Calculated properties

Calculations on a cobalt interstitial defect in cubic ordered AlSb0.125As0.875 in F-43m (ordered phase of the alloy) with r2SCAN yield a Bader charge of the Co atom in charge state +1 of 0.13 e.